At the HSE06//r²SCAN+rVV10 level, initially clean amorphous HfO2 after adsorption of 5.0 HCl/nm² (surface unit cell of 1.20 nm²) (remark: a rebuilt layer, which a real surface needn't reach; one patch of a glass that a learned potential made) shows a highest occupied level of the slab's upper half (relative to vacuum) of -8.04 eV and a lowest unoccupied level of the slab's upper half (relative to vacuum) of -2.71 eV.

According to HSE06//r²SCAN+rVV10, rearranged clean β-Si3N4(0001) following N → 3 Cl substitution at 0.7 sites/nm² (surface unit cell of 1.50 nm²) (remark: a rebuilt layer, which a real surface needn't reach) has a highest occupied level of the slab's upper half (relative to vacuum) of -7.14 eV and a lowest unoccupied level of the slab's upper half (relative to vacuum) of -3.10 eV.

According to HSE06//r²SCAN+rVV10, alpha-cristobalite SiO2(101) bearing 4.9 × 10¹⁴ F atoms/cm², after subsequent adsorption of 1.2 × 10¹⁴ HF molecules/cm² (surface unit cell of 1.63 nm²) (remark: a rebuilt layer, which a real surface needn't reach) has a highest occupied level of the slab's upper half (relative to vacuum) of -8.91 eV and a lowest unoccupied level of the slab's upper half (relative to vacuum) of -1.85 eV.